Simulation summary

When ordered Ba₀.₅Ca₀.₅AgSn (space group C2) is calculated with MS2 (remark: doubtful: it includes the strain energy of another functional's geometry), the energy relative to the composition-weighted average of BaAgSn and CaAgSn in their Imm2 forms is 15.55 meV/atom.